First-principles data

Task: estimate the ωB97X-D3(BJ) result for the pre-reaction complex of the gas-phase ligand exchange BCl(CH3)2 + Al(CH3)3 → B(CH3)3 + Al(CH3)2Cl (S = 0).
Answer: Al-Cl distance (bond that the reaction forms) 2.60 Å and Al-Cl Mayer bond order (bond that the reaction forms) 0.28

Q: What does ωB97X-D3(BJ) give for the product complex of the gas-phase ligand exchange SnCl2 + AlI3 → SnClI + AlClI2 (singlet)?
A: The Al-Cl distance (bond that the reaction forms) is 2.09 Å and the Al-Cl Mayer bond order (bond that the reaction forms) is 1.22.

Task: estimate the ωB97X-D3(BJ) result for the gas-phase ligand exchange Al(CH3)2Cl + Si(CH3)3(N(CH3)2) → Al(N(CH3)2)(CH3)2 + SiCl(CH3)3.
Answer: Al-Cl distance (reacting bond in the first reactant) 2.11 Å, Al-Cl Mayer bond order (reacting bond in the first reactant) 1.14, Hirshfeld charge on the Al in the first reactant 0.58 e, Si-N distance (reacting bond in the second reactant) 1.74 Å, Si-N Mayer bond order (reacting bond in the second reactant) 1.07 and Hirshfeld charge on the Si in the second reactant 0.41 e

Task: estimate the ωB97X-D3(BJ) result for gaseous AlCl2(iPr-amd) (name: dichloro(N,N'-diisopropylacetamidinato)aluminium).
Answer: Al-Cl distance (center to ligand) 2.110 Å, Al-N distance (center to ligand) 1.895 Å, Cl-Al-Cl angle 115 degrees, smallest Cl-Al-N angle 115 degrees, largest Cl-Al-N angle 117 degrees and N-Al-N angle 70 degrees

Q: What does ωB97X-D3(BJ) give for an intermediate minimum on the potential energy surface for the gas-phase ligand exchange ReCl5 + AlI3 → ReCl4I + AlClI2 (S = 1, with both the original and the newly formed bonds)?
A: The Al-Cl distance (bond that the reaction forms) is 2.24 Å and the Al-Cl Mayer bond order (bond that the reaction forms) is 0.75.

Task: estimate the ωB97X-D3(BJ) result for the reactant complex of the gas-phase ligand exchange ScCp2Cl + Al(CH3)3 → Sc(CH3)Cp2 + Al(CH3)2Cl (S = 0).
Answer: Al-Cl distance (bond that the reaction forms) 3.66 Å and Al-Cl Mayer bond order (bond that the reaction forms) 0.00

Task: estimate the ωB97X-D3(BJ) result for the saddle point for the gas-phase AlCl2F + HF → AlClF2 + HCl protonolysis reaction (reaction path with spin multiplicity 1).
Answer: Al-Cl distance (breaking bond) 2.29 Å, Al-Cl Mayer bond order (breaking bond) 0.70, H-F distance (breaking bond) 1.24 Å, H-F Mayer bond order (breaking bond) 0.34, Al-F distance (forming bond) 1.78 Å and Al-F Mayer bond order (forming bond) 0.72